DFT results

formula & space group & system & theory & remark & result \\
\hline
gaseous HfHF & - & name: fluorohydridohafnium & B2GP-PLYP-D3(BJ)//ωB97X-D3(BJ) & not checked against measurements; spin-contaminated & vertical electron affinity 0.62 eV \\
TiN (100), bare & - & reaction MeSH → SMe* + H* (by S-H scission, on the surface's metal atoms; MeSH = methanethiol), 1.16 nm² surface unit cell, gas-phase pressure of 10 Pa & transition-state theory on r2SCAN+rVV10 & this method missed its lab check on sticking probabilities; a structure isn't fully relaxed & Arrhenius activation energy of the reaction from the adsorbed state (250 °C) 0.46 eV; log10 of the prefactor of the reaction from the adsorbed state in s⁻¹ (250 °C) 12.5; log10 of the rate constant of the reaction from the adsorbed state in s⁻¹ (250 °C) 8.1; log10 of the reverse rate constant in s⁻¹ (250 °C) 4.0; log10 of the reaction probability per collision (250 °C) -1.3 \\
TaC & Fm-3m & Co migration by the vacancy mechanism, on C's site, paired with a vacancy of C & optB86b-vdW on r2SCAN geometries & not checked against measurements & solute-vacancy binding energy (positive if they attract) 0.09 eV \\
pre-reactive complex for gas-phase ligand exchange between TaI₅ and Al(C₂H₅)₃ to form Ta(C₂H₅)I₄ and Al(C₂H₅)₂I & - & singlet state & r2SCAN-D4//ωB97X-D3(BJ) & not checked against measurements & enthalpy at 298 K relative to the separated reactants -29.5 kJ/mol \\
B-Ta₂O₅ & C2/c & substitutional cadmium on the tantalum site & r2SCAN with HSE06 band edges + a polaron self-interaction correction & the host's gap is unsure; the carriers probably lie mostly on the host's atoms & transition level above valence band (+1/-2) 1.43 eV; transition level below conduction band (+1/-2) 3.31 eV; transition level above valence band (-2/-3) 1.44 eV; transition level below conduction band (-2/-3) 3.30 eV \\
baddeleyite-type HfO₂ & - & substitutional phosphorus on the oxygen site, charge 0, spin 1/2, on the O site with 3 Hf at a mean 2.08 Å, about C1 symmetry, nucleus: O with 3 Hf at 2.02 to 2.25 Å, 2.63 Å from the atom with the most spin & DD-PBE0 on HSE06 geometries & this charge is never the stable one & isotropic ¹⁷O hyperfine coupling a -16.4 MHz; axial ¹⁷O hyperfine coupling b (A∥ = a + 2b) -10.1 MHz; quadrupole coupling eQVzz/h of ¹⁷O 0.73 MHz; net spin on the atom (in its Voronoi cell) 0.063 electrons \\
gas-phase reaction Al(Me-amd)Cl2 → Al(Me-amd)Cl + Cl & - & Me-amd: N,N'-dimethylacetamidinate & PBE0-D3(BJ) & not checked against measurements & reaction enthalpy at 298 K 507.3 kJ/mol; reaction entropy at 298 K and 1 bar 142 J/(mol K) \\
missing gallium atom with added H near the interface of amorphous Al₂O₃ on amorphous InGa₃Zn₂O₈ & - & within non-crystalline InGa₃Zn₂O₈, 2.2 Å from interface no. 1 & HISS & one site in one model; a metastable level in HSE06; the defect moves or rebonds away from this site; the same calculation in HSE06 missed its lab check & transition level above valence band of amorphous InGa3Zn2O8 (-1/-2) 1.64 eV \\
AuAl₂ & Fm-3m & 1/2[110](001) slip, interlayer distance across the slip plane: 1.50 Å & LDA on r2SCAN geometries & not checked against measurements & unstable stacking fault energy (relaxed only along the normal) 2038 mJ/m² \\
the gas-phase reaction SiCl(CH3)3 → Si(CH2)(CH3)2 + HCl & - & - & RPBE//PBE0-D3(BJ) & the same calculation in ωB97M-V missed its lab check on main-group barriers; the saddle lies below the separated products & activation enthalpy at 298 K (one step) 271.1 kJ/mol \\
Hf-doped rutile TiO₂ (1 Hf replacing Ti in 8 formula units) & - & (101) layer strained to match RuO₂ in plane, space group P-1, indexed on the ideal rutile cell, single domain, fixed lattice vectors, 0 K & LDA & the same calculation in r2SCAN+rVV10 missed its lab check; a very soft mode makes the permittivity uncertain normal to the film; for one orientation of the dopants; undoped rutile TiO2 comes out much too soft & mean static permittivity 251; static permittivity normal to the film 394; static permittivity along a 322; static permittivity along b 186; static permittivity along c 246 \\
SiF2 adsorbed on hydroxylated α-Al2O3(0001), with 15.3 bridging OH per nm² & - & coverage 0.73 per nm², intact & r2SCAN+rVV10 & - & deformation energy of the surface 0.54 eV; deformation energy of the adsorbate 0.08 eV; interaction energy of the deformed adsorbate and surface -2.14 eV; nonlocal dispersion term of the adsorption energy -0.23 eV; zero-point energy change on adsorption 0.05 eV; highest harmonic wavenumber of the adsorbate 753 cm-1 \\